Simulation summary

With r²SCAN, we obtain for LaAgW₂O₈ [P1̄] a computed energy gap of 2.08 eV.
Calculations on Au [I4/mmm] with r²SCAN (remark: elastically unstable) yield a volumetric mass density of 18.5 g/cm3. When Au (Fm-3m) is measured, the density is 19.3 g/cm³ (pure).
With r²SCAN, we obtain for CaZn₂ [P6/mmm] a Fermi-level DOS projected onto Ca 3d orbitals (per eV per Ca atom) of 0.73 and a Fermi-level DOS projected onto Zn 3d orbitals (per eV per Zn atom) of 0.006.
With r²SCAN, we obtain for Ti₂CoRh [Fm3̄m] a V/N of 14.2 Å³/atom.
With HSE06, we obtain for Li₃PaNp₃S₈ [R3̄m] a computed direct gap E_g^dir of 1.48 eV.
With r²SCAN, we obtain for La₂Pt₄AgGe₃ [P4̄m2] a real part of the dielectric constant at a wavelength of 633 nm of 0.40 and an ε_2 at 633 nm of 13.
Calculations on Fe₃Co₅ [Im3̄m] with r²SCAN yield an average Fe Bader charge of 0.26 e and an average Co Bader charge of -0.16 e.
With HSE06, we obtain for AgCoF₄ [Cmmm] a largest magnitude of the magnetisation integrated over one Co-centred atomic sphere of 3.12 μ_B and a largest magnitude of the magnetisation integrated over one F-centred atomic sphere of 0.16 μ_B.
Calculations on Ti2CoIrAs2 [Pm] with r²SCAN yield a m_h* along b of 0.76 m_e, an effective hole mass along a direction 2° from the a axis of 1.1 m_e and a valence-band hole effective mass at an angle of 2° to the reciprocal axis c* of 14 m_e.
Calculations on CoAl2O4 [Fd-3m] with r2SCAN+U yield a mean Co Bader volume of 10.7 Å³, a mean Al Bader volume of 3.2 Å³ and a mean O Bader volume of 12.4 Å³.
With r²SCAN, we obtain for monoclinic Cu₂SiS₃ [Cc] a C11 of 152 GPa, a C12 of 60.2 GPa, a C13 of 51.9 GPa, a C22 of 157 GPa, a C23 of 53.7 GPa and a C33 of 157 GPa.
Calculations on LiBi2RuO6 [P21/c] with r²SCAN yield a minimum Ru–O interatomic distance of 1.95 Å, a minimum Li–O interatomic distance of 2.09 Å and a minimum Bi–O interatomic distance of 2.25 Å.
Calculations on Ba₃Hf₂O₇ [I4/mmm] with r²SCAN yield a m_e* (DOS) of 1.5 m_e, a N_c at 300 K of 4.4e+19 cm^-3, an energy offset of the second conduction band from the first of 0.00 eV, a m_h of 2.7 m_e, a valence-band density-of-states effective mass of 8.4 m_e and an effective density of states in the valence band at 300 K of 6.2e+20 cm^-3.
With r2SCAN+U, we obtain for AlCrW₂O₈ [P2/c] a rigidity modulus of 107 GPa, an E of 279 GPa, a Poisson ratio (ν) of 0.30, a volumetric mass density of 7.74 g/cm3, a bulk modulus −V(∂P/∂V) of 230 GPa and an A^U of 0.28.
Calculations on BaAu₃Zn₂ [Cmcm] with r²SCAN yield an average Ba Bader charge of 1.37 e, an average Au Bader charge of -0.74 e and an average Zn Bader charge of 0.43 e.
With r2SCAN+rVV10, we obtain for RbMg₂TlBi₂ [P4mm] a centre of gravity of the occupied Bi 6s states with respect to the top of the valence band of -10.30 eV, a 6p orbital population per Bi atom (occupied states) of 4.5 and a centre of gravity of the occupied Bi 6p states with respect to the top of the valence band of -1.69 eV.
Calculations on FrRbH₂ [P4/mmm] with r2SCAN+rVV10 yield an E_hull of 25 meV atom⁻¹, a volumetric mass density of 4.27 g/cm3 and an E_form (SOC) of -0.232 eV per atom.
Calculations on LaY₂Sn [P4/mmm] with r²SCAN yield a V_zz(La) of 7.73 ×10²¹ V/m², a lanthanum electric field gradient (EFG) asymmetry parameter of 0.00, a size of the La NMR quadrupolar coupling C_Q of 38.5 MHz, a highest-frequency La NQR line of 8.26 MHz, a V_zz(Y) of 1.99 ×10²¹ V/m² and an yttrium electric field gradient (EFG) asymmetry parameter of 0.80.
Calculations on double perovskite Nd₂CoMnO₆ with r2SCAN+U yield an electron band mass of 1.70 m_e.
With r²SCAN, we obtain for CuAg3Zn12 [P4/mmm] a 3d orbital population per Cu atom (occupied states) of 9.8, a mean energy of the filled copper 3d states measured from the Fermi level of -3.66 eV, a 4d orbital population per Ag atom (occupied states) of 9.8, a mean energy of the filled silver 4d states measured from the Fermi level of -5.88 eV, a 3d orbital population per Zn atom (occupied states) of 10 and a mean energy of the filled zinc 3d states measured from the Fermi level of -8.08 eV.
Calculations on La₃RuCu [C2/m] with r²SCAN yield a V/N of 26.8 Å³/atom.
With HSE06, we obtain for Eu3As2S8 [R-3c] a computed energy gap of 1.62 eV.
With r2SCAN+rVV10, we obtain for K₃YSb₂Te₆ [C2/m] a formation energy of -0.96 eV per atom.
With r2SCAN+U, we obtain for ZnCr3O(PO4)3 [P21/m] an effective density of states in the valence band at 300 K of 4.9e+20 cm^-3, a spacing between the uppermost valence band and the next one of like spin of 0.32 eV and an energy separation between the spin-up and spin-down valence-band maxima of 0.32 eV.
With r2SCAN+U, we obtain for SrCa7Mn7TiO23 [P1] a d ln μ/d ln V of the magnetic moment μ of 0.50 and a bulk modulus −V(∂P/∂V) of 168 GPa.
With r²SCAN, we obtain for Zr₆MnP₂ [P6̄2m] a computed energy gap of 0.00 eV.
Calculations on BaMg₄ [I4/mmm] with r²SCAN yield a volume-normalized absorption cross section of a small nanosphere in water (400–700 nm) of 19 μm²/μm³ and a volume-normalized absorption cross section of a small nanosphere in water (700–1350 nm) of 3.6 μm²/μm³.
Calculations on TlI-type AgCl with r²SCAN yield a 4d orbital population per Ag atom (occupied states) of 9.9, a centre of gravity of the occupied Ag 4d states with respect to the top of the valence band of -2.52 eV, a 3p orbital population per Cl atom (occupied states) of 5.6 and a centre of gravity of the occupied Cl 3p states with respect to the top of the valence band of -3.22 eV.
With r2SCAN+U shifted to the HSE06 gap, we obtain for Mn₉Al₂Si₈O₂₄(OH)₈ [P1̄] a refractive index at 589 nm at 32° to the c axis of 1.69, a refractive index n at 48° from [100] (λ = 589 nm) of 1.69 and a refractive index at 589 nm for light polarized at 31° to b of 1.71.
With r2SCAN+rVV10, we obtain for Rb₃Mg₂I₂Br₅ [I4/mmm] an effective mass of holes in the a–b plane of 3.7 m_e and a m_h* (∥ c) of 1.5 m_e.
Calculations on Mg₂ScNpN₄ [P2/m] with r²SCAN yield a minimum Np–N interatomic distance of 2.12 Å, a minimum Sc–N interatomic distance of 2.20 Å and a minimum Mg–N interatomic distance of 2.25 Å.
With r2SCAN+U, we obtain for Li₄NiPtO₆ [C2] a V_zz(Ni) of 0.53 ×10²¹ V/m², a nickel electric field gradient (EFG) asymmetry parameter of 0.53, a size of the Ni NMR quadrupolar coupling C_Q of 2.07 MHz and a highest-frequency Ni NQR line of 1.08 MHz.